Computed values

PBEsol+DMFT gives V2C [P-31m] a largest local d moment surviving at long times in the paramagnet of 0.134 μB, a highest instantaneous on-site magnetic moment of the d electrons of 1.789 μB and a ratio of the quasiparticle effective mass to the band mass of 1.231.